DFT results

Formula	System	Theory	Sn displacement from the ideal lattice site [Å]
argutite (GeO$_2$)	tin replacing germanium, electrically neutral	r²SCAN	0.00